Simulation summary

crystal & symmetry & case & method & result \\
\hline
Ag$_3$Co$_5$ & P1 & Cd$_{Ag}$ (next to 6 Ag and 6 Co), 1/12 substitution & DFT-PBEsol & lattice parameter a 2.630 Å; unit cell dimension b 4.605 Å; unit cell dimension c 8.939 Å; ⟨d⟩ from the doped site to its 12 NNs 2.696 Å; change in average atomic volume 0.414 % \\
CoRu$_3$Sc$_2$ & R$\bar{3}$m & Ni$_{Co}$, 1/4 substitution & DFT-r2SCAN & lattice parameter a 5.119 Å; unit cell dimension c 12.32 Å; ⟨d⟩ from the doped site to its 6 NNs 2.533 Å; change in average atomic volume -0.095 % \\
V2O5 & P-1 & Re substituting for V (5-fold site), 1 in 8 & rVV10 & lattice parameter a 4.173 Å; unit cell dimension b 6.704 Å; unit cell dimension c 6.823 Å; ⟨d⟩ from the doped site to its 5 NNs 1.883 Å; change in average atomic volume 0.112 % \\
Ge$_3$Ir$_4$La$_2$Rh & C222 & - & DFT-r2SCAN & lattice parameter a 6.003 Å; unit cell dimension b 6.004 Å; unit cell dimension c 10.37 Å \\
Sc4Ge3 & I-43d & - & DFT-r2SCAN & lattice parameter a 8.256 Å \\
Al$_2$Co$_3$Cu$_2$ & R3m & - & DFT-r2SCAN & lattice parameter a 2.618 Å; unit cell dimension c 43.17 Å; crystallographic density D$_x$ 6.957 g/cm^3; average nearest-neighbor distance 2.485 Å; minimum interatomic distance 2.425 Å \\
PdSiZr & Pnma & Sn$_{Pd}$, 1/8 substitution & DFT-r2SCAN & lattice parameter a 6.653 Å; unit cell dimension b 3.929 Å; unit cell dimension c 7.684 Å; ⟨d⟩ from the doped site to its 12 NNs 2.919 Å; change in average atomic volume 1.975 % \\
AlPd & P2$_1$3 & Ni$_{Pd}$, 1/16 substitution & DFT-r2SCAN & lattice parameter a 4.849 Å; ⟨d⟩ from the doped site to its 13 NNs 2.741 Å; change in average atomic volume -0.947 % \\
Pt$_3$W & Pmmn & - & DFT-r2SCAN & lattice parameter a 4.575 Å; unit cell dimension b 5.488 Å; unit cell dimension c 4.850 Å; crystallographic density D$_x$ 20.98 g/cm^3; average nearest-neighbor distance 2.718 Å; minimum interatomic distance 2.715 Å \\
Pd6Cu2Ge & C2/m & - & DFT-r2SCAN & lattice parameter a 8.252 Å; unit cell dimension b 3.983 Å; unit cell dimension c 7.918 Å \\
Br$_6$GeSbTl & P312 & - & DFT-r2SCAN & lattice parameter a 7.218 Å; unit cell dimension c 7.256 Å \\
MgSn$_5$Te$_6$ & C2/m & - & DFT-r2SCAN & lattice parameter a 7.746 Å; unit cell dimension b 13.37 Å; unit cell dimension c 7.745 Å \\
BaCaCuO$_3$ & P$\bar{1}$ & - & DFT-r2SCAN & lattice parameter a 3.923 Å; unit cell dimension b 6.768 Å; unit cell dimension c 7.146 Å \\
Rb2LiAlH6 & Fm-3m & - & DFT-r2SCAN & lattice parameter a 8.068 Å \\
Al$_3$Ir & Pnma & - & DFT-PBEsol & lattice parameter a 7.078 Å; unit cell dimension b 7.633 Å; unit cell dimension c 4.683 Å; crystallographic density D$_x$ 7.171 g/cm^3; average nearest-neighbor distance 2.523 Å; minimum interatomic distance 2.519 Å \\
MoNbTe$_8$V$_2$ & Pmm2 & Sn$_{V}$ (site 1 of 2), 1/4 substitution & r²SCAN+rVV10 & lattice parameter a 3.674 Å; unit cell dimension b 14.00 Å; unit cell dimension c 6.351 Å; ⟨d⟩ from the doped site to its 6 NNs 2.950 Å; change in average atomic volume 4.093 % \\